{"compound": "manganese metagermanate ilmenite", "method": "r2SCAN+U", "bulk modulus K [GPa]": 184}
{"compound": "LiZn3AlO8H8Br4Cl2", "space_group": "P1", "method": "r2SCAN+rVV10", "bulk modulus K [GPa]": 26}
{"compound": "IrVB", "space_group": "Pnma", "method": "GGA-PBEsol", "bulk modulus K [GPa]": 306}
{"compound": "LaSiO", "space_group": "Cmcm", "method": "r2SCAN meta-GGA", "bulk modulus K [GPa]": 74}
{"compound": "Hf4TiSn3O16", "space_group": "P2", "method": "r2SCAN meta-GGA", "bulk modulus K [GPa]": 196}
{"compound": "Ni4CoV2", "space_group": "C2/m", "method": "r2SCAN meta-GGA", "bulk modulus K [GPa]": 224}
{"compound": "AlMnBiO5", "space_group": "Pbam", "method": "r2SCAN+U", "bulk modulus K [GPa]": 186}
{"compound": "Au8Bi7YO24", "space_group": "Pm", "method": "r2SCAN meta-GGA", "bulk modulus K [GPa]": 93}
{"compound": "MgCu7Ge8O24", "space_group": "P2/m", "method": "GGA-PBEsol", "bulk modulus K [GPa]": 36}
{"compound": "SnSb2Te", "space_group": "R3m", "method": "r2SCAN+rVV10", "bulk modulus K [GPa]": 33}
{"compound": "ordered In0.25Ga0.75N", "space_group": "P-43m", "method": "r2SCAN+rVV10", "bulk modulus K [GPa]": 183}
{"compound": "Ho3AsSeS", "space_group": "Imm2", "method": "r2SCAN+rVV10", "bulk modulus K [GPa]": 95}
{"compound": "Sn3Mn4Ca4Sb", "space_group": "P4mm", "method": "r2SCAN meta-GGA", "bulk modulus K [GPa]": 49}
{"compound": "ZrSn3O8", "space_group": "P2/c", "method": "r2SCAN meta-GGA", "bulk modulus K [GPa]": 192}
{"compound": "AlSi2P", "space_group": "R3m", "method": "GGA-PBEsol", "bulk modulus K [GPa]": 88}
{"compound": "Ti3Cu", "space_group": "Pm-3n", "method": "r2SCAN meta-GGA", "bulk modulus K [GPa]": 124}